Calculated properties

hexagonal La2O3 (P-3m1), complex of a N-on-O substitution and a N-on-O substitution, charge -1, spin 1/2, on the O site with 6 La at a mean 2.73 Å and the O site with 4 La at a mean 2.39 Å, about Cs symmetry, nucleus: La with 6 O at 2.35 to 2.74 Å and 1 N at 2.74 Å, 2.74 Å from the atom with the most spin, mean of 2 alike
functional: DD-PBE0 on HSE06 geometries
remark: this charge is never the stable one; the isotropic part lacks core polarization
isotropic hyperfine constant a_iso of ¹³⁹La: 22.3 MHz
anisotropic ¹³⁹La hyperfine coupling constant b (A∥ = a + 2b): 14.0 MHz

baddeleyite-type HfO2, complex of a Nb-on-Hf substitution and a La-on-Hf substitution, charge +1, spin 1/2, about C1 symmetry, nucleus: La with 7 O at 2.30 to 2.42 Å, part of the defect, 4.38 Å from the atom with the most spin
functional: r2SCAN on HSE06 geometries
remark: the isotropic part lacks core polarization
isotropic hyperfine constant a_iso of ¹³⁹La: 135 MHz
anisotropic ¹³⁹La hyperfine coupling constant b (A∥ = a + 2b): 42.6 MHz

tetragonal O4SiZr (I41/amd), complex of a La-on-Zr substitution and a F-on-O substitution, charge +1, spin 1/2, about C1 symmetry, nucleus: La with 7 O at 2.25 to 2.46 Å and 1 F at 2.41 Å, part of the defect, 4.87 Å from the atom with the most spin
functional: r2SCAN on HSE06 geometries
remark: the defect's images may have set the spin's place; the isotropic part lacks core polarization
isotropic hyperfine constant a_iso of ¹³⁹La: 14.9 MHz
anisotropic ¹³⁹La hyperfine coupling constant b (A∥ = a + 2b): 11.0 MHz